## amorphous SiO2 with 4.1 OH/nm², band of the O-H stretch of hydrogen-bonded OH bonded to Si (one mode per cell) at the reacting site after the step O-H* + (O)2MoCl3* → (O)3MoCl2* + HCl (earlier: MoCl5 binds at O-H and loses Cl as HCl, then the grafted group loses Cl as HCl to another O-H), simulation cell of 1.5 nm²
r2SCAN+rVV10 results
remark: such values missed their lab check in r2SCAN+rVV10; one small patch, and a learned potential made the glass; the product may have lower forms
harmonic wavenumber: 3654 cm-1
harmonic wavenumber with D in place of H: 2659 cm-1

## amorphous In2O3, O atom (bonded to 4 In; 3.92 Å from the defect) at an O vacancy holding two H (charge +2; as one H on metal and a hydroxyl; the missing O was bonded to 4 In; nearest metals In at 2.1 Å, In at 2.1 Å, In at 2.4 Å, In at 2.6 Å and In at 3.5 Å)
r²SCAN results
remark: such values missed their lab check; a learned potential made the glass
quadrupole coupling C_Q of ¹⁷O: -1.73 MHz
field-gradient asymmetry η: 0.36

## clean Ir(111) surface, band of the antisymmetric C-H stretch of CH3 bonded to Si (4 modes per cell) at the reacting site after the step SiMe3* → SiMe2* + Me* (earlier: SiMe3(NMe2) dissociates at its bond to NMe2), simulation cell of 1.0 nm²
r2SCAN+rVV10 results
remark: the product may have lower forms
mean length of the stretching bonds: 1.096 Å
Cartesian force constant between the bond's two atoms (along the bond): 29.5 eV/Å²

## amorphous Si2N2O, reaction Si-N + CH3OH → Si-OCH3 + H-N of one molecule with one Si-N bond, at one 1.72 Å bond picked for a low transition state, with the attacked Si bonded to 1 O and 3 N, and the leaving N to 3 Si at angles of 87° and 122° to the bond
r2SCAN on r2SCAN+rVV10 geometries results
remark: not checked against measurements; a learned potential made the glass
energy of the molecule beside the bond before it reacts (relative to the free gas and the empty glass): 0.37 eV